Calculated properties

1. lanthanum tantalum oxide LaTaO4 [No. 36], +3% biaxial strain in the (100) plane, other dimensions held: DFT-PBEsol lowest optical phonon at the zone centre (negative if imaginary) 58.36 cm⁻¹
2. cubic perovskite FeBaO3, +2.4% biaxial strain in the (111) plane: hybrid DFT (HSE06) lowest optical phonon at the zone centre (negative if imaginary) -87.22 cm⁻¹
3. intermetallic Ti3WPd2 [No. 65], at 1.5 GPa: hybrid DFT (HSE06) lowest optical phonon at the zone centre (negative if imaginary) 86.42 cm⁻¹
4. cadmium zinc telluride Cd2Zn3Te5 [No. 119], +3.6% shear strain between [100] and [001]: MACE-MPA-0 (machine-learned potential) lowest optical phonon at the zone centre (negative if imaginary) 30.35 cm⁻¹
5. intermetallic TiNbGaAl [No. 47], -1% biaxial strain in the (100) plane: DFT-PBEsol lowest optical phonon at the zone centre (negative if imaginary) 166.4 cm⁻¹
6. AlNaPH [No. 186]: DFT (r2SCAN) lowest optical phonon at the zone centre (negative if imaginary) 82.84 cm⁻¹
7. stannite SnCdCu2Se4, +4.5% uniaxial strain along [001], other dimensions held: PET-MAD-S 1.6 (machine-learned potential) lowest optical phonon at the zone centre (negative if imaginary) 56.35 cm⁻¹
8. calcium copper arsenide CaCuAs [No. 194]: hybrid DFT (HSE06) lowest optical phonon at the zone centre (negative if imaginary) 82.22 cm⁻¹
9. ZrTiAg [P4/mmm]: SevenNet-l3i5 (machine-learned potential) lowest optical phonon at the zone centre (negative if imaginary) 66.78 cm⁻¹
10. magnesium cadmium oxide Mg5CdO6 [No. 38]: DFT (r2SCAN) lowest optical phonon at the zone centre (negative if imaginary) 50.62 cm⁻¹, mean lattice thermal conductivity at 300 K 12.65 W/(m K), mean lattice thermal conductivity at 300 K with a single isotope of each element 12.91 W/(m K)
11. lead titanium oxide PbTiO3 [No. 11]: DFT (r2SCAN) lowest optical phonon at the zone centre (negative if imaginary) 44.80 cm⁻¹
12. zinc selenide ZnSe [No. 156]: DFT-PBEsol lowest optical phonon at the zone centre (negative if imaginary) 21.02 cm⁻¹
13. Cd4STe3 [No. 25]: PET-MAD-S 1.6 (machine-learned potential) lowest optical phonon at the zone centre (negative if imaginary) 29.62 cm⁻¹, mean lattice thermal conductivity at 300 K 3.852 W/(m K), mean lattice thermal conductivity at 300 K with a single isotope of each element 3.898 W/(m K)
14. ZrTe2S6 [No. 12], -3% biaxial strain in the (001) plane: HSE06+D3(BJ) lowest optical phonon at the zone centre (negative if imaginary) -70.50 cm⁻¹
15. GaAl3N2As2 [No. 38]: PET-OMAD-S (machine-learned potential) lowest optical phonon at the zone centre (negative if imaginary) 74.16 cm⁻¹
16. intermetallic InY2Ag [No. 123]: hybrid DFT (HSE06) lowest optical phonon at the zone centre (negative if imaginary) 86.15 cm⁻¹
17. intermetallic YAl2 [No. 191], -2% biaxial strain in the (0001) plane: DFT (LDA) lowest optical phonon at the zone centre (negative if imaginary) 147.2 cm⁻¹
18. intermetallic Zr2PdNi3Al2 [No. 156]: MACE-MPA-0 (machine-learned potential) lowest optical phonon at the zone centre (negative if imaginary) 100.5 cm⁻¹
19. strontium mercury silicide SrHgSi [No. 194], +2.4% uniaxial strain along [0001]: SOGGA lowest optical phonon at the zone centre (negative if imaginary) 49.41 cm⁻¹
20. rock-salt YN, +3% uniaxial strain along [001]: DFT-PBEsol lowest optical phonon at the zone centre (negative if imaginary) -89.70 cm⁻¹
21. aluminum arsenide AlAs, -1% biaxial strain in the (111) plane: PBEsol+D4 lowest optical phonon at the zone centre (negative if imaginary) 364.7 cm⁻¹, mean electronic relative permittivity 9.354, long-wavelength refractive index (mean over directions) 3.058, birefringence (extraordinary less ordinary index) 0.020; vs observed: unstrained AlAs (zinc-blende, F-43m): electronic permittivity = 8.2; unstrained AlAs (zincblende, F-43m): refractive index = 3.178 (300 K)
22. intermetallic TaPd2 [No. 71], -0.75% biaxial strain in the (100) plane: DFT-PBEsol lowest optical phonon at the zone centre (negative if imaginary) 123.5 cm⁻¹
23. Pt4Ag6LiAu [I4/mmm]: hybrid DFT (HSE06) lowest optical phonon at the zone centre (negative if imaginary) 45.94 cm⁻¹
24. In3Ga2As4P [R3m]: DFT (r2SCAN) lowest optical phonon at the zone centre (negative if imaginary) 35.57 cm⁻¹, mean lattice thermal conductivity at 300 K 18.04 W/(m K), lattice thermal conductivity across the c axis at 300 K 19.61 W/(m K), mean lattice thermal conductivity at 300 K with a single isotope of each element 18.16 W/(m K)